α-cristobalite SiO2(101) with 4.9 single silanols per nm², etch step (*O)3Si(CF3) + HF(g) → (*O)3SiF + CHF3(g) (HF replacing CF3), 1.63 nm² cell by HSE06-D3(BJ)//r²SCAN+rVV10 (remark: not checked against measurements) => E$_{ads}$ of the reactant (negative if bound) -0.66 eV, reaction energy ΔE$_{r}$ (free reactants → free products) -1.80 eV, ΔE (separated reactants → adsorbed products) -2.03 eV, desorption energy of the gas-phase product 0.22 eV